We ran r2SCAN+rVV10 on the etch step (*Si)(*SiH)2SiH + F(g) → (*Si)(*SiH)2Si• + HF(g) (F• taking H) on Si(110), with one H on each top Si atom (1.25 nm² cell) and found that its ZPE(separated products) − ZPE(separated reactants) is 0.04 eV.

We ran rev-vdW-DF2 on the reaction Al(CH3CH(CH2)CH3)2(Cp)* → Al(CH3CH(CH2)CH3)2* + (Cp)* on Al-terminated Ni2Al3(10-11) (remark: this method puts whole depositions too far uphill; an adsorbate's ring lies on the surface, and has nearly left its metal) and found that its energy of reaction with all species adsorbed separately is -0.61 eV.